Computed values

Formula, Symmetry, Case, Functional, Remark, Result, measured
AuCuCoSn, P3m1, -, PBEsol, -, "resistivity times mean free path, ρλ (in the basal plane) 11.92 10⁻¹⁶ Ω m²; resistivity times mean free path, ρλ (along c) 15.77 10⁻¹⁶ Ω m²", -
MnFeCo, I4mm, "-3% uniaxial strain along [110], other dimensions held", BLYP, doubtful, "density of states within about 0.2 eV of the Fermi level 1.565 states/eV per atom; mean Fermi velocity 2.494 10⁵ m/s; spin polarisation near the Fermi level -28.85 %; largest spin moment on one atom 1.847 μB; energy relative to the unstrained cell 7.212 meV/atom; uniaxial stress, positive in tension -6.810 GPa", -
silica, #182, +0.75% (11-20) biaxial strain, r2SCAN, doubtful, hole mass (harmonic mean over directions) 1.698 m_e, -
Ni3PtSi4, #6, -0.8% (001) biaxial strain, PBE, -, theoretical band gap 0.0 eV, -
SnMg3Ge2Si2N8, #1, -, PBEsol, -, volume 12 Å³/atom, -
GaAlNP, P3m1, -, PET-OMAD-S (machine-learned potential), -, shear modulus (Hill average) 51.78 GPa; Young's modulus (Hill average) 134.6 GPa; elastic constant C11 169.5 GPa; elastic constant C12 73.86 GPa; elastic constant C13 72.24 GPa; elastic constant C33 244.9 GPa, -
CuAgS2, #14, "under biaxial strain of +1.5% in the (001) plane, other dimensions fixed", PBE+D3(BJ), -, theoretical band gap 0.0 eV, -
ordered Sn0.6Ge0.4, #166, -, optB88-vdW, -, energy of formation 0.2 eV/atom, -
InZn2AgSe4, #6, "under biaxial strain of -3.6% in the (001) plane, other dimensions fixed", LDA, -, mean distance to the nearest neighbour 2.391 Å; shortest distance from In to its first shell of neighbours 2.459 Å; longest distance from In to its first shell of neighbours 2.569 Å, -
LiBiO3, R-3c, -, r2SCAN+rVV10, doubtful, hole mass (harmonic mean over directions) 2.891 m_e, -
CdI2-type tin diselenide, -, -, r2SCAN+rVV10, without LO-TO splitting, top optical phonon 251 cm-1, -
Mo, Im-3m, -, revPBE, -, elastic constant C44 103.5 GPa, "C44 110 GPa (single crystal, 293 K, ultrasonic)"
PbAg2O2, I41/amd, -, r2SCAN+rVV10, -, theoretical band gap 1.2 eV, -
GaInNAs, #160, -, MACE-MPA-0 (machine-learned potential), without LO-TO splitting, top optical phonon 448 cm-1, -
ordered Ta0.5Nb0.5C, #166, -, MACE-MPA-0 (machine-learned potential), -, lowest optical phonon at the zone centre (negative if imaginary) 101.0 cm⁻¹, -
TaSbO5, I4mm, -, LAK, -, theoretical band gap 2.4 eV, -